Simulation summary

r²SCAN with HSE06 band edges predicts that As on S's site in Cu3AsS4 in I-42m (remark: further charges may be stable) has an unpaired-electron count n$_{unp}$ at a net charge of 0 of 1.
r²SCAN with HSE06 band edges predicts that Li on Sr's site in BaSrO2 in R-3m has an unpaired-electron count n$_{unp}$ at a net charge of +1 of 0.00, an unpaired-electron count n$_{unp}$ at a net charge of 0 of 1 and an unpaired-electron count n$_{unp}$ at a net charge of -1 of 0.00.
r²SCAN with HSE06 band edges predicts that V$_{\mathrm{Sr}}$ in SrMgB$_{2}$O$_{5}$ in No. 14 (remark: further charges may be stable) has an unpaired-electron count n$_{unp}$ at a net charge of -1 of 1 and an unpaired-electron count n$_{unp}$ at a net charge of -2 of 0.00.
r²SCAN+rVV10 with HSE06 band edges predicts that Mn on Cu's site in CuTiPSe5 in P-1 (site 2i at 0.45 0.73 0.86) (remark: further charges may be stable) has an unpaired-electron count n$_{unp}$ at a net charge of 0 of 4.
r²SCAN with HSE06 band edges predicts that Mg vacancy in rock-salt MgSe in Fm-3m has an unpaired-electron count n$_{unp}$ at a net charge of +2 of 0.00, an unpaired-electron count n$_{unp}$ at a net charge of -1 of 1 and an unpaired-electron count n$_{unp}$ at a net charge of -2 of 0.00.
r²SCAN with HSE06 band edges gives interstitial Nb in ferroelectric LiNbO3 in R3c (remark: further charges may be stable) an unpaired-electron count n$_{unp}$ at a net charge of +5 of 0.00, an unpaired-electron count n$_{unp}$ at a net charge of +4 of 1, an unpaired-electron count n$_{unp}$ at a net charge of +3 of 0.00 and an unpaired-electron count n$_{unp}$ at a net charge of -1 of 0.00.
r²SCAN with HSE06 band edges predicts that V$_{\mathrm{Ge}}$ in ordered Ge$_{0.125}$Si$_{0.875}$ in No. 215 has an unpaired-electron count n$_{unp}$ at a net charge of +1 of 1, an unpaired-electron count n$_{unp}$ at a net charge of 0 of 0.00 and an unpaired-electron count n$_{unp}$ at a net charge of -1 of 1.
r²SCAN with HSE06 band edges predicts that V$_{\mathrm{Ga}}$ in beta-Ga$_{2}$O$_{3}$ in No. 12 (crystallographic site 4i, (x, y, z) = (0.09, 0, 0.29)) (remark: further charges may be stable) has an unpaired-electron count n$_{unp}$ at a net charge of +3 of 0.00, an unpaired-electron count n$_{unp}$ at a net charge of +2 of 1, an unpaired-electron count n$_{unp}$ at a net charge of +1 of 2, an unpaired-electron count n$_{unp}$ at a net charge of -2 of 1 and an unpaired-electron count n$_{unp}$ at a net charge of -3 of 0.00.